Calculated properties

Crystal & Space group & Case & Functional & Remark & Result \\
\hline
TaN & Fm-3m & free-standing [110] nanowire (d = 0.42 nm), 4 atoms per repeat, as Ta2N2, 300 K, current along the wire & RPBE on rescaled r2SCAN geometries & not checked against measurements; another spin state competes & ballistic conductance (Fermi level shifted by -0.2 eV) 2.22 G₀; ballistic conductance (Fermi level shifted by -0.1 eV) 1.68 G₀; ballistic conductance (Fermi level shifted by +0.1 eV) 2.84 G₀; ballistic conductance (Fermi level shifted by +0.2 eV) 3.22 G₀ \\
Pt2Si & I4/mmm & free-standing [001] nanowire (d = 0.77 nm), 18 atoms per repeat, as Pt12Si6, 300 K, current along the wire & RPBE on rescaled r2SCAN geometries & not checked against measurements; run without spin, though it may be magnetic & ballistic conductance 3.51 G₀; ballistic conductance per cross-sectional area 0.568 ×10¹⁵ S/m²; ratio to the bulk's ballistic conductance per area 0.586; ratio to the bulk's conductivity (at the same constant relaxation time) 0.125 \\